{"compound": "α-cristobalite SiO2(101) with an F coverage of 4.9 nm⁻²", "system": "ligand transfer F* + B(CH3)3 → CH3* + BF(CH3)2, which hands CH3 to a top Si atom (originally bonded to 3 O and 1 F), 1.63 nm² surface cell", "method": "r2SCAN+rVV10", "length of the new C-Si bond in the product [Å]": 1.83}